DFT results

| Compound | Space group | Case | Theory | Result |
|---|---|---|---|---|
| Cl4 N1 V1 | P-1 | - | r2SCAN+U+rVV10 | magnitude of C_Q(N) 2.30 MHz; highest NQR transition frequency for N 1.83 MHz |
| At1 Ba2 P1 | R-3m | - | r2SCAN+rVV10 | distance between the nearest barium and phosphorus atoms 3.20 Å; distance between the nearest barium and astatine atoms 3.75 Å |
| Y2PdSb2 | P63mc | - | r2SCAN+rVV10 | 400–700 nm absorption cross section per volume of a sphere in water in the small-particle limit 15 μm²/μm³; 700–1350 nm absorption cross section per volume of a sphere in water in the small-particle limit 3.1 μm²/μm³ |
| La6 Pd1 Sn2 | P-62m | - | r2SCAN | bare plasma frequency ω_pl 1.36 eV; root mean square (RMS) electron velocity on the Fermi surface 1.60 ×10⁵ m/s; interconnect figure of merit ρλ 47.0 ×10⁻¹⁶ Ω m²; lowest Drude plasma frequency 1.12 eV; maximum plasma frequency 1.74 eV; resistivity–mean free path product along the best axis 31.1 ×10⁻¹⁶ Ω m² |
| Ca1 Cs2 Mg1 Sb2 | P-4m2 | Mössbauer signal from 121Sb nuclei | r2SCAN+rVV10 | Sb Mössbauer isomer shift with respect to InSb 1.12 mm/s; eQV_zz(Sb) 7.53 mm/s; principal EFG component V_zz at the Sb site -17.2 ×10²¹ V/m²; η_Q(Sb) 0.70 |
| Sr3Te4O11 | P-1 | - | r2SCAN | modulus of rigidity (G) 22.9 GPa; Young's modulus E 57.7 GPa; Poisson's ratio ν 0.26; crystal density 5.22 g/cm³; bulk modulus under hydrostatic loading 38.3 GPa; elastic anisotropy (universal index) 1.0 |
| Al2 Ba3 Hf1 O8 | P-3m1 | - | r2SCAN | calculated direct gap E_g,dir with spin-orbit coupling included 4.63 eV |
| Al1 At1 O6 Pb1 | P312 | - | r2SCAN | distance to the convex hull 132 meV per atom; crystal density 7.05 g/cm³; formation energy E_f calculated with spin–orbit coupling (SOC) -1.145 eV per atom |
| MgZn4Al2 | I4/mmm | - | r2SCAN | enthalpy of formation 0.01 eV per atom |
| In2Se5 | C2/m | - | HSE06 | calculated minimum direct energy gap 1.77 eV; calculated SOC-corrected band gap 1.51 eV |
| Co2 Ge3 | C2/c | - | r2SCAN | single-crystal elastic constant C46 -3.7 GPa |
| Br4 Li1 Mn1 Rb1 | P21/m | - | r2SCAN+U+rVV10 | magnitude of C_Q(Li) 0.055 MHz; highest NQR transition frequency for Li 0.029 MHz; principal EFG component V_zz at the Mn site -4.18 ×10²¹ V/m²; η_Q(Mn) 0.54; magnitude of C_Q(Mn) 33.4 MHz; highest NQR transition frequency for Mn 9.53 MHz |